Within r²SCAN, the (211) surface of BeZnGe2As4 (I-4) is found to have a surface energy σ of 0.9 J/m2.
the (131) Sc₂Ni₄Ga₃ surface (#64) (spin-restricted) was studied in r²SCAN, where its surface energy σ equals 1.7 J/m2.
The (0001) surface of K4ZnBi2 (R-3m) was studied in r²SCAN+rVV10, where its surface energy σ equals 0.2 J/m2.
Within r²SCAN, the (105) surface of Ti4NbCo5 (P4/mmm) is found to have a surface energy σ of 2.4 J/m2.
Within r²SCAN, the (101) tetragonal sodium tetrathiophosphate surface (remark: may be polar) is found to have a surface energy σ of 0.6 J/m2.
the (01-12) Fe₅Ge surface (#164) was studied in r²SCAN, where its surface energy σ equals 2.1 J/m2.
Within r²SCAN, the (110) Cu₃AsTe₄ surface (#121) is found to have a surface energy σ of 0.3 J/m2.
the (011) La₃RhPd surface (#14) was studied in r²SCAN, where its surface energy σ equals 0.7 J/m2.
the (110) AgCdGaTe₃ surface (#9) was studied in r²SCAN+rVV10, where its surface energy σ equals 0.4 J/m2.
Within r²SCAN+rVV10, the (20-23) CaPtP surface (#194) is found to have a surface energy σ of 1.3 J/m2.
Within r²SCAN, the (111) CaSmMgNbO₆ surface (#7) is found to have a surface energy σ of 1.4 J/m2.
the (331) yttrium dialuminide surface (#227) was studied in r²SCAN, where its surface energy σ equals 1.4 J/m2.
the (10-11) CaNi₃ surface (#166) was studied in r²SCAN, where its surface energy σ equals 1.4 J/m2.
Within r²SCAN, the (151) TaGa₂ surface (#63) is found to have a surface energy σ of 1.7 J/m2.
Within r²SCAN, the (110) La₅AlSi₂O₁₃ surface (#6) is found to have a surface energy σ of 1.1 J/m2.
Within r²SCAN+rVV10, the (21-2) Ba₃Sn₂P₄ surface (#14) is found to have a surface energy σ of 0.6 J/m2.
Within r²SCAN+rVV10, the (010) SrMgIn₂ surface (#63) is found to have a surface energy σ of 0.6 J/m2.
Within r²SCAN+rVV10, the (110) surface of Ag2ZnBr2Cl2 (Pmn21) is found to have a surface energy σ of 0.2 J/m2.
Within r²SCAN+rVV10, the (110) La₄ThSbTe₄ surface (#87) is found to have a surface energy σ of 0.8 J/m2.
The (021) surface of Cu2ZnGeTeS3 (Cm) was studied in r²SCAN+rVV10 (remark: may be polar), where its surface energy σ equals 0.6 J/m2.
Within r²SCAN, the (111) surface of Co8N (Fm-3m) is found to have a surface energy σ of 2.0 J/m2.
The (10-11) surface of Ti3Al2 (R-3m) was studied in r²SCAN, where its surface energy σ equals 2.0 J/m2.
The (01-12) surface of Sc3Mo4 (R-3m) was studied in r²SCAN, where its surface energy σ equals 1.8 J/m2.
the (10-10) AuGaO₂ surface (#194) was studied in r²SCAN, where its surface energy σ equals 0.9 J/m2.